Computed values

formula  case  method  remark  result
single N-for-O substitution in amorphous-phase InGaZnO4  O site, defect-free cell: d(O–Ga) = 1.86 Å, d(O–In) = 2.17 Å, d(O–Zn) = 2.18, 2.19 Å  DD-PBE0  a learned potential made the glass; not checked against measurements, and a related check on crystals missed; one site in one model  Ec − ε(+/−) 0.95 eV; ε(+/−) − Ev 2.58 eV
amorphous SiO2 with 4.1 OH per nm²  reaction O-H* + WF6 → O-WF5* + HF, 1.45 nm² cell  HSE06-D3(BJ)//r2SCAN+rVV10  not checked against measurements; one patch of a glass that a learned potential made; the slab has a lower form  reaction energy with the products still adsorbed, referenced to the separated reactants 0.02 eV; reaction energy between isolated reactants and isolated products 0.04 eV; product desorption energy 0.01 eV